Computed values

| Formula | Symmetry | Method | Bulk modulus [GPa] | experimental value |
|---|---|---|---|---|
| CsZr4N5 | P-6m2 | r2SCAN+rVV10 | 163 | - |
| AgHgVO4 | Imma | r2SCAN | 60 | - |
| BaHgS2 | I4/mcm | r2SCAN+rVV10 | 38 | - |
| V2O5 | Pnma | r2SCAN+D4 | 48 | V2O5 (Pmmn): bulk modulus = 50 GPa |
| Ba4CaZnSe2O12 | R-3m | r2SCAN | 127 | - |
| spinel MgIn2O4 | Fd-3m | r2SCAN | 148 | - |
| CuPd2Te2 | C2 | r2SCAN | 75 | - |
| Ru5Rh7 | R-3m | r2SCAN | 303 | - |
| In2AlAs3 | Cmc21 | r2SCAN+rVV10 | 66 | - |
| Sc4Hf3O12 | P-1 | r2SCAN | 197 | - |
| Na2Ba4O5 | P-1 | r2SCAN+rVV10 | 67 | - |
| Ta2V4O13 | C2/m | r2SCAN | 151 | - |
| B2TeF6 | C2 | r2SCAN+rVV10 | 11 | - |
| Ca2MnAsN | P4/mmm | r2SCAN | 78 | - |
| InGa2S4 | Imm2 | r2SCAN+rVV10 | 41 | - |
| Rh6InAl4Sn | Immm | r2SCAN | 192 | - |